Formula, System, Functional, Strain-induced change in total energy [meV per atom], Mean in-plane stress (negative in compression) [GPa]
hexagonal close-packed Ag, ε_biax = +1% in the (0001) plane, EAM (force field), 1.990, 1.811